Calculated properties

[r²SCAN+rVV10] hydroxylated monoclinic ZrO2(-111), with 4.5 bridging OH per nm², reaction [C5H7O2]* + MoO2Cl2 → Cl* + [C5H7O2]MoO2Cl* at a full inhibitor layer of acetylacetone (enol) (bound by Hacac + OH* → C5H7O2* + H2O; 3.0 per nm²), less one molecule per cell,, 1.33 nm² cell (remark: the reference layer relaxed to a lower form): Bader net atomic charge of the reacting Zr at the saddle point = 2.67 e, Bader net atomic charge of the reacting O at the saddle point = -1.24 e, Bader net atomic charge of the reacting Mo at the saddle point = 2.59 e, Bader net atomic charge of the reacting Cl at the saddle point = -0.71 e